B3 BeS by MACE-MPA-0 (machine-learned potential) → average volume per atom 14.4 Å^3/atom